Simulation summary

methylated a-SiO₂ representing SiOCH, with surface densities of 2.8 nm⁻² for Si-CH₃ and 1.4 nm⁻² for OH, reaction AlH3(NMe3) → AlH3* + NMe3 (AlH3(NMe3) = trihydrido(trimethylamine)aluminium), surface cell area 1.45 nm² | r²SCAN+rVV10 (remark: one patch of a glass that a learned potential made; the saddle may be that of another motion; the slab may have a lower form) | Al–O separation at the saddle point for the bond that forms: 2.02 angstrom | Al–N separation at the saddle point for the bond that breaks: 3.37 angstrom | lower bound on the imaginary frequency along the reaction coordinate at the transition state: 85 cm^-1